Computed values

1. MnCaC [P4_2/mmc, #131]: r2SCAN meta-GGA mass per unit volume 3.42 g/cm3, energy above the lowest-energy combination of other phases 211 meV per atom, energy of cohesion 4.25 eV/atom, total density of states (TDOS) at E_F 0.36 per eV per atom
2. BaB2Se4 [Cccm]: r2SCAN+rVV10 mass per unit volume 4.63 g/cm3, energy of cohesion 4.51 eV/atom